atomic H on H-precovered Ir(211) (9.1 H/nm²), cell cross-section 1.09 nm^2 by optB88-vdW//rev-vdW-DF2 (remark: the same calculation in rev-vdW-DF2 missed its lab check on clean surfaces) => formation energy (against H2(g)) -0.37 eV, change in adsorption energy from the clean surface (positive if weaker) 0.34 eV
cobalt disilicide (No. 225), vacancy-assisted rhodium migration, starting from an Rh_Si–V_Si pair, whose minimum-energy arrangement puts Rh on the Co sublattice by DFT (r2SCAN) => Bader charge of Rh (at the transition state) -1.33 e, magnetic moment of Rh (at the transition state) 0 μB, relaxation volume (at the transition state) -6.0 Å³, shortest Rh-Si distance (at the transition state) 2.31 Å, shortest Rh-Co distance (at the transition state) 2.57 Å
amorphous ternary oxide containing gallium and zinc in a mole ratio of 1 to 1, O atom (bonded to 2 Ga and 2 Zn; 3.75 Å from the defect) at interstitial H (charge -1; as a hydroxyl; nearest metals Zn at 2.2 Å, Zn at 2.4 Å, Ga at 2.5 Å, Ga at 3.0 Å and Ga at 3.0 Å) by DFT (r2SCAN) (remark: not checked against measurements; a learned potential made the glass; metals trap two of the electrons; includes a lasting rearrangement of the glass; without the cell's charged background, about 0.2 eV higher per unit of positive charge; with the core hole its sign may differ) => initial-state O 1s binding-energy shift (relative to its element's mean in the defect-free film) 0.30 eV, initial-state O 1s binding-energy shift (relative to the same atom without the defect) 0.14 eV
metal-ferroelectric-metal stack of (111)-oriented Pca2_1 Hf0.5Zr0.5O2 and Ir(111) electrodes at zero bias, 6 cation planes thick, ordered alloy, fcc Ir strained to fit the film, abrupt single-domain model, polarization counted from cubic fluorite, polarized from bottom to top, with one O vacancy just above cation plane 1 from the bottom (by its place in the cubic fluorite), on a site that is fourfold in the bulk, one per 45 Å², neutral cell by r2SCAN+rVV10 (remark: not checked against measurements; includes a local reversal of the film's polarization) => vacancy formation energy (relative to O2 at 0 K, uncorrected) 4.03 eV
3C polytype of SiC (F-43m) with beryllium substituting for 3.12% of the silicon at a dopant density of 1.5×10²¹ cm⁻³, periodic dopant array, charge state q = 0, cell fixed to the undoped r2SCAN lattice, local symmetry 3m, no SOC by LAK on r2SCAN geometries (remark: the same calculation in HSE06 missed its lab check; another form is close in energy, and other methods may prefer it) => optical effective mass (undoped host with as many holes in rigid bands) 0.710 m_e, unscreened plasma energy (undoped host with as many holes in rigid bands) 1.71 eV
amorphous SiO2 with 4.1 Si-CH3 per nm², C atom (in C4H8O; bonded to 2 H and 2 C; one of 2 alike) of reacted butanal (turned into C5H11O (with CH3 from the slab, on Si)), coverage 0.69 per nm² by PBEsol ΔSCF on r2SCAN+rVV10 geometries (remark: not checked against measurements; one small patch, and a learned potential made the glass; other products may be lower) => core-level C 1s binding-energy shift (relative to C bonded to 2 H and 2 C in gaseous butanal, a mean over 2 such atoms) -1.64 eV
thermal ALD of TaSi2 on Si-terminated TaSi2(10-12) using Ta(N(CH3)2)5 followed by SiH4, doses: 10 Pa for 2 s then 100 Pa for 10 s, with 5 s purges by a mean-field microkinetic model on rev-vdW-DF2 (worse than guessing on published processes) (remark: this model missed its lab check; the model has no sink for the precursor's carbon, so any that stays limits growth; saturation is unsure, as dense layers rebuild the surface; no growth of TaSi2, with solid Si3N4 favoured; that may be false, as this functional puts deposition too far uphill) => net Si growth per cycle (100 °C) 0.00 atoms/nm², net Ta growth per cycle (100 °C) 0.00 atoms/nm²
monoclinic hafnium(IV) oxide (No. 14), hafnium-site tungsten adjacent to a hafnium vacancy, charge -3, spin 1/2, about C1 symmetry, nucleus: O with 1 W at 1.85 Å and 1 Hf at 2.01 Å, 1.85 Å from the atom with the most spin by PBEsol on HSE06 geometries (remark: the sign means little, as η is near 1) => quadrupole coupling eQVzz/h of ¹⁷O 2.27 MHz
gaseous W(C6H6), name: (benzene)tungsten by binary-encounter-Bethe (BEB) theory on G0W0 levels//ωB97X-D3(BJ) (remark: not checked against measurements; a ground state's spin is unsure) => peak total electron-impact ionization cross section 22.2 Å², electron energy at the peak of the ionization cross section 64 eV
tantalum(III) nitride (No. 225), cleavage along the (111) plane, interlayer spacing 1.27 Å at the cut, Ta termination on one face and N on the other by PBEsol on rescaled r2SCAN geometries (remark: not checked against measurements; in r2SCAN the structure is unstable, or nearly so, even before it's strained; the slab has begun to turn into another phase) => rigid work of separation (both faces together, unrelaxed) 6.29 J/m²
diamond cubic Si (Fd-3m), C on Si's site next to interstitial Fe, net spin 3 μB at charge +1 and 2 μB at charge 0, in a metastable form at charge +1 by DD-r2SCAN (remark: the pair isn't bound at some charges; such values missed their lab check) => relaxation energy (charge +1, from the geometry of charge 0) 0.11 eV, Huang Rhys factor (charge +1, from the geometry of charge 0) 4.2, effective phonon energy (charge +1, along the +1/0 configuration coordinate) 25 meV, relaxation energy (charge 0, from the geometry of charge +1) 0.10 eV, Huang Rhys factor (charge 0, from the geometry of charge +1) 4.0, effective phonon energy (charge 0, along the +1/0 configuration coordinate) 26 meV
reaction HF + SnF3(OSi(OH)3) → Si(OH)4 + SnF4 in aqueous solution, non-ionized species at 1 mol·L⁻¹ in pure water, solvent not modeled explicitly by LC-ωPBE-D3(BJ)/SMD//B3LYP-D4 (remark: checked against only a few measurements; the continuum hydrates HF too weakly) => Gibbs energy of reaction at 25 °C -12.3 kJ/mol
a-In–Ga–Zn–O with cation ratio In:Ga:Zn = 2:1:3, Zn atom (bonded to 4 O; to 5 O without the defect; 2.00 Å from the defect) at an O vacancy holding one H (charge -1; as H on metal; the missing O was bonded to 1 In and 3 Zn; nearest metals In at 1.6 Å, Zn at 2.0 Å, Zn at 2.0 Å, Zn at 2.2 Å and Zn at 3.1 Å) by DFT (r2SCAN) (remark: such values missed their lab check; a learned potential made the glass; it may ionize in a larger cell; metals trap two of the electrons, and in HSE06 such forms are almost never as stable as charge +1) => quadrupole coupling C_Q of ⁶⁷Zn -21.2 MHz, field-gradient asymmetry η 0.18
gas-phase reaction MoO2(acac)2 + SiH3NHSiH3 → MoO(N(SiH3)2)(acac)2(OH), second reactant: a molecular model of an imide bridge; surface modeled: silicon nitride; acac: acetylacetonate by ωB97X-D3(BJ) => H-N distance (broken bond, in the product) 3.58 Å, H-N Mayer bond order (broken bond, in the product) 0.00, Mo-N distance (new bond in the product) 1.94 Å, Mo-N Mayer bond order (new bond in the product) 1.06, H-O distance (new bond in the product) 1.02 Å, H-O Mayer bond order (new bond in the product) 0.83
zinc-blende gallium monoarsenide (No. 216), gallium-site cadmium, ground-state configuration in each charge state by DD-r2SCAN => isotropic principal value of the elastic dipole (positive if it expands the crystal) (charge -1, Fermi level at the valence band top) 4.5 eV
amorphous ternary oxide containing gallium and zinc in a mole ratio of 1 to 5, O atom (neighbours Ga at 1.81 Å (which has 4 O), Zn at 1.93 Å (4 O), Zn at 1.96 Å (4 O)), melt-quench model no. 4, without defects, 1 eV smearing, energy calibration from the experimental ZnO peak position by LAK with a full core hole on r2SCAN geometries (remark: not checked against measurements; a learned potential made the glass) => peak cross-section of the O K-edge absorption (1st of 3 peaks) 0.98 Mb, peak cross-section of the O K-edge absorption (2nd of 3 peaks) 0.90 Mb, peak cross-section of the O K-edge absorption (3rd of 3 peaks) 0.43 Mb
the gas-phase dissociative electron attachment e⁻ + Nb(O)HEt2 → NbHEt2 + O⁻ by PBE0-D3(BJ)//ωB97X-D3(BJ) (remark: not checked against measurements) => thermochemical threshold energy at 0 K 6.15 eV
NH/TiN(111) (1 ML, bulk-continuation N sites), O atom (bonded to H, and to Ti of the surface) of intact adsorbed OH, areal coverage of 1.08 per square nanometer by r2SCAN ΔSCF on r2SCAN+rVV10 geometries (remark: its lab check passed, but had no case like this; an idealized termination; a bond of the surface opens) => core-level O 1s binding energy (from the Fermi level, calibrated to one measured line) 532.46 eV
dinickel silicide (No. 62), interstitial chlorine, P_HCl = P_H2 = 1 bar, solid solution only, compounds not considered by r2SCAN+rVV10 on rescaled r2SCAN geometries (remark: not checked against measurements; the small cell strains the interstitial, raising its energy) => log10 of the solubility in Cl atoms per host atom (100 °C) -98.8, log10 of the solubility in Cl atoms per host atom (400 °C) -57.3, log10 of the solubility in Cl atoms per host atom (800 °C) -37.9
surface reaction BH3(ads) + F(ads) → BH2(ads) + HF(ads) on Rh(111) bearing 11.9 preadsorbed F per nm², cell cross-section 1.01 nm^2 by optB88-vdW//rev-vdW-DF2 (remark: not checked against measurements; an adsorbed state may be short-lived) => reaction energy (each species adsorbed separately) -2.14 eV
hafnium(IV) sulfide (No. 164), 1T, (0001)[2-1-10] shear, other stresses relaxed by r2SCAN+rVV10 (remark: this method missed its lab check; the indices depend on the axes' setting, which may be turned 180° about c from the usual one) => ideal shear strength (first peak of the true stress) 0.52 GPa, ratio of the ideal strength to the shear modulus 0.050
SiO2 film on (11-20)-oriented 4H-SiC, Si atom (bonded to 3 C at 1.86 to 1.97 Å; 1.8 Å from the defect's centre; 7.1 Å into the 4H-SiC from the interface) at a C vacancy (charge 0; 6.9 Å into the 4H-SiC from the interface) in a stack by r2SCAN ΔSCF on HSE06 geometries (remark: atoms' shifts narrowly missed their lab check; one small model of the interface; the frozen core made Si's shifts 12% too large in test molecules) => core-level Si 2p binding-energy shift (relative to the same atom without the defect) -0.41 eV
α-Al2O3(1-102) (initially bare) after replacement of 4.1 O/nm² with 2 Cl per O, 1.22 nm^2 surface supercell by r2SCAN+rVV10 (remark: a rebuilt layer, which a real surface needn't reach) => highest occupied level of the slab's upper half (relative to vacuum) -8.11 eV, lowest unoccupied level of the slab's upper half (relative to vacuum) -2.71 eV
gas-phase ligand-exchange reaction BH(CH3)2 + AlH3 → BH2CH3 + AlH2(CH3) by collision-limit rate theory on r2SCAN-D4//ωB97X-D3(BJ) (remark: not checked against measurements; no saddle was found, and the real rate may be far lower; the pair may be trapped as a complex) => log10 of an upper bound on the rate constant in cm³ molecule⁻¹ s⁻¹ (100 °C, high-pressure limit) -9.8, log10 of an upper bound on the rate constant in cm³ molecule⁻¹ s⁻¹ (200 °C, high-pressure limit) -9.6, log10 of an upper bound on the rate constant in cm³ molecule⁻¹ s⁻¹ (300 °C, high-pressure limit) -9.4, log10 of an upper bound on the rate constant in cm³ molecule⁻¹ s⁻¹ (400 °C, high-pressure limit) -9.3
the reactant complex of the gas-phase ligand exchange Ga(C2H5)2(CH3) + Al(CH3)3 → Ga(C2H5)(CH3)2 + Al(C2H5)(CH3)2, singlet by ωB97X-D3(BJ) => Ga-C distance (bond that the reaction breaks) 1.98 Å, Ga-C Mayer bond order (bond that the reaction breaks) 1.06, Al-C distance (bond that the reaction breaks) 2.13 Å, Al-C Mayer bond order (bond that the reaction breaks) 0.59, Ga-C distance (bond that the reaction forms) 2.18 Å, Ga-C Mayer bond order (bond that the reaction forms) 0.56
4H-SiC (P63mc), Pt on Si's site, 4H polytype, charge -1, spin 3/2, on the hexagonal site of Si, about C3v symmetry, nucleus: Si with 4 C at 1.84 to 1.90 Å, 3.11 Å from the atom with the most spin, mean of 3 alike by hybrid DFT (HSE06) => net spin on the atom (in its Voronoi cell) 0.022 electrons, net s spin on the atom (in its PAW sphere) 0.001 electrons, net p spin on the atom (in its PAW sphere) 0.002 electrons, net d spin on the atom (in its PAW sphere) 0.007 electrons
elementary step SiHCl3* → SiCl3* + H* on the Ni/Si-terminated NiSi(111) surface precovered by 0.6 iPr-dad nm⁻², 1.54 nm² cell, iPr-dad: 1,4-diisopropyl-1,4-diazabutadiene by rev-vdW-DF2 (remark: this method missed its lab check on clean surfaces' barriers; the clean surface's cell may differ in width) => energy of the transition state less that on the clean surface, both relative to the gas -0.13 eV
the reaction Ru(Me-amd)2(CO)2* → Ru(CH3NC(CH3)NCH2)(Me-amd)(CO)2* + H* on Ru(0001) precovered with 5.0 O per nm², 1.59 nm² cell, Me-amd: N,N'-dimethylacetamidinate by RPBE//rev-vdW-DF2 (remark: the reactant is unbound in this method, so this means little) => activation barrier from the adsorbed reactant 0.59 eV
wz-AlN containing Mg and Zr at overall cation-site fractions of 25% and 25%, with both dopants limited to every other (0001) cation layer, no external stress, supercell composition Al24Mg12Zr12N48 by r2SCAN+rVV10 (remark: the same calculation in HSE06 missed its lab check) => calculated band gap (counting any defect levels) 1.47 eV
free-standing (010) slab of nonpolar orthorhombic (Pbcn) ZrO2 with 6 cation layers, indices for (a, b, c) = (5.0, 5.6, 5.2) Å, 1 H2O(ads) per 26 Å² on each side by HSE06 on r2SCAN+rVV10 geometries (remark: not checked against measurements; the Pbcn crystal isn't quite a minimum; it may have no barrier to the lower form; sensitive to the arrangement of H; only metastable) => magnitude of the difference between its faces' vacuum levels 0.01 eV
amorphous In-Ga oxide (In:Ga = 2:1), In atom (with a share of the trapped electrons; neighbours O at 2.07, 2.19, 2.25, 2.29 and 2.43 Å; nearest metal In at 2.86 Å; 2.15 Å from the defect) at an O vacancy holding one H (charge -1; as H on metal; the missing O was bonded to 3 In and 1 Ga; nearest metals In at 1.9 Å, Ga at 2.1 Å, In at 2.1 Å, In at 2.6 Å and In at 3.3 Å) by r2SCAN ΔSCF (remark: not checked against measurements; a learned potential made the glass; the structure isn't a minimum in HSE06; it may ionize in a larger cell; metals trap two of the electrons, and in HSE06 such forms are almost never as stable as charge +1; without the cell's charged background, about 0.2 eV higher per unit of positive charge) => core-level In 3d binding-energy shift (relative to its element's mean in the defect-free film) -0.56 eV
osmium monosilicide (No. 221), free-standing [100] nanowire (d = 0.94 nm), longitudinal transport at 300 K, one 16-atom Os8Si8 unit per period by PBEsol on rescaled r2SCAN geometries (remark: not checked against measurements; functionals differ widely on its moments; its moments gain little, and may vanish with more k-points) => ballistic conductance 8.72 G₀, ballistic conductance per cross-sectional area 0.978 ×10¹⁵ S/m², ratio to the bulk's ballistic conductance per area 2.20, ratio to the bulk's conductivity (at the same constant relaxation time) 0.857